{"compound": "methylated amorphous SiO2 (a model of SiOCH), with 2.8 Si-CH3 and 1.4 OH per nm², carrying the product of O-H* + Mo(cht)(CO)3 → O-Mo(CO)3(cht·H)*", "system": "reaction Mo(CO)3(cht·H)* + H2 → MoH(CO)3(cht·H)* + H* (with that H on an atom that held the fragment), supercell area of 1.45 nm²", "method": "ωB97M-V//r2SCAN+rVV10", "remark": "not checked against measurements; a higher saddle may lie on the way; one patch of a glass that a learned potential made; the precursor's own reaction is doubtful; the slab may have a lower form", "activation barrier relative to the adsorbed state [eV]": 1.29, "transition-state level, with the zero of energy at the separated reactants [eV]": 1.21}
{"compound": "Ru(0001), with a full layer of H in fcc hollows", "system": "reaction Ru(tmm)(CO)3 → Ru(CO)3* + tmm* (Ru(tmm)(CO)3 = tricarbonyl(trimethylenemethane)ruthenium), 1.01 nm² cell", "method": "rev-vdW-DF2//r2SCAN+rVV10", "remark": "r2SCAN+rVV10 missed its lab check on barriers; the saddle may be that of another motion", "activation barrier relative to the adsorbed state [eV]": 1.64, "transition-state level, with the zero of energy at the separated reactants [eV]": 1.23}
{"compound": "clean TiN(100) surface", "system": "reaction [C5H7N2]* + Ru(tmm)(CO)3 → [C5H7N2]Ru(tmm)(CO)2* + CO (Ru(tmm)(CO)3 = tricarbonyl(trimethylenemethane)ruthenium) at a full inhibitor layer of 1,3-dimethylimidazol-2-ylidene (bound by IMe → C5H7N2* + ½ H2; 3.4 per nm²), supercell area of 1.78 nm²", "method": "rev-vdW-DF2//r2SCAN+rVV10", "remark": "not checked against measurements; from a constrained structure, not a true saddle; its electronic state is in doubt", "activation barrier relative to the adsorbed state [eV]": 4.15}
{"compound": "clean (110) facet of W", "system": "reaction C5H7N2* + H2 → IMe + H* at a full inhibitor layer of 1,3-dimethylimidazol-2-ylidene (bound by IMe → C5H7N2* + ½ H2; 3.4 per nm²), supercell area of 1.48 nm²", "method": "rev-vdW-DF2//r2SCAN+rVV10", "remark": "r2SCAN+rVV10 missed its lab check on layers' densities and losses; the saddle may be that of another motion", "activation barrier relative to the adsorbed state [eV]": 0.41, "transition-state level, with the zero of energy at the separated reactants [eV]": 0.36, "largest barrier from any local minimum along the path [eV]": 1.10}
{"compound": "Si(100)-(2×1), with one H on each dimer atom, carrying the product of MoOF4 → MoOF4* (with new covalent bonds, with further changes of bonds)", "system": "reaction MoF4(μ-O)* + H2 → MoHF3(μ-O)* + HF, 1.18 nm² cell", "method": "optB88-vdW//r2SCAN+rVV10", "remark": "not checked against measurements; a higher saddle may lie on the way; other bonds change too; the precursor's own reaction is doubtful; the saddle may be that of another motion", "activation barrier relative to the adsorbed state [eV]": 0.84, "transition-state level, with the zero of energy at the separated reactants [eV]": 0.77, "largest barrier from any local minimum along the path [eV]": 1.33}
{"compound": "(0001) surface of β-Si3N4 bearing 6.0 chlorine atoms and 6.0 NH groups per square nanometer", "system": "reaction Cl* + Hf(NEtMe)4 → NEtMe* + HfCl(NEtMe)3 (Hf(NEtMe)4 = tetrakis(ethylmethylamido)hafnium), supercell area of 1.50 nm²", "method": "HSE06-D3(BJ)//r2SCAN+rVV10", "remark": "r2SCAN+rVV10 missed its lab check on barriers", "activation barrier relative to the adsorbed state [eV]": 2.51, "transition-state level, with the zero of energy at the separated reactants [eV]": 1.73}
{"compound": "hydroxylated (-111) surface of monoclinic HfO2 with terminal and bridging OH coverages of 2.3 and 2.3 nm⁻², respectively", "system": "reaction Ru(tmm)(CO)3 → RuC7H6O3* (in which the surface's O-H bond parts; Ru(tmm)(CO)3 = tricarbonyl(trimethylenemethane)ruthenium), supercell area of 1.31 nm²", "method": "r2SCAN+rVV10", "remark": "this method missed its lab check on barriers", "activation barrier relative to the adsorbed state [eV]": 0.66, "transition-state level, with the zero of energy at the separated reactants [eV]": -0.29}
{"compound": "clean (110) facet of Mo", "system": "reaction Ta(NtBu)(NMe2)3 → C10H26N4Ta* + H* (by C-H scission; Ta(NtBu)(NMe2)3 = (tert-butylimido)tris(dimethylamido)tantalum) at a full inhibitor layer of butanethiol (bound by BuSH → C4H9S* + ½ H2; 5.9 per nm²), less one molecule per cell,, supercell area of 1.54 nm²", "method": "optB88-vdW//r2SCAN+rVV10", "remark": "not checked against measurements; from a constrained structure, not a true saddle; its electronic state is in doubt", "activation barrier relative to the adsorbed state [eV]": 3.87}
{"compound": "amorphous MoO3 with 4.1 OH per nm² (a model of molybdenum's native oxide), carrying the product of O-H* + Ru(acac)3 → O-Ru(acac)2* + Hacac", "system": "reaction Ru(acac)2* + H2 → RuH(acac)* + Hacac, supercell area of 1.46 nm²", "method": "optB88-vdW//r2SCAN+rVV10", "remark": "not checked against measurements; one patch of a glass that a learned potential made; the precursor's own reaction is doubtful", "activation barrier relative to the adsorbed state [eV]": 1.43, "transition-state level, with the zero of energy at the separated reactants [eV]": 1.32, "reaction energy from the separated reactants to the adsorbed products [eV]": 0.09, "reaction energy including product desorption, relative to the separated reactants [eV]": 2.18, "desorption energy E_des of the gas-phase product [eV]": 2.08}
{"compound": "amorphous Al2O3 carrying chemisorbed O-Ru(EtCp)* (from Ru(EtCp)(dmpd) + O-H*, Hdmpd eliminated), 7.2 OH per nm²", "system": "reaction Ru(EtCp)* + H2 → RuH(EtCp)* + H* (with that H on an atom that held the fragment), supercell area of 1.11 nm²", "method": "rev-vdW-DF2//r2SCAN+rVV10", "remark": "not checked against measurements; a bond of the adsorbed molecule is much longer than in the gas; one patch of a glass that a learned potential made; the slab has a lower form", "activation barrier relative to the adsorbed state [eV]": 0.77}